Simulation summary

Ir4Pd(100) surface (space group C2/m), thickness t = 7.9 Å
functional: DFT (LDA)
work function Φ: 5.72 eV

CaAg(100) surface (space group Cmcm), thickness t = 8.1 Å
functional: DFT (PBEsol)
work function Φ: 2.94 eV